Compound  Symmetry  Theory  Reflectance (450 nm) [%]  Reflectance (550 nm) [%]  Reflectance (633 nm) [%]  Reflectance (650 nm) [%]
Co6Ge4ScSi2  P6/mmm  r2SCAN meta-GGA  50  38  35  37
InPt6Zr  P4/mmm  r2SCAN meta-GGA  63  57  60  60